DFT results

We ran PBEsol on MnNiAlSi in F-43m and found that its DOS near EF (about ±0.2 eV) is 0.566 states/eV per atom, its Fermi-surface average of vF is 2.655 10⁵ m/s, its DOS spin polarization near EF is 37.13 % and its maximum local spin moment is 0.225 μ_B.
When NiCoSi4 in R-3m is calculated with PBE, the DOS near EF (about ±0.2 eV) is 0.190 states/eV per atom.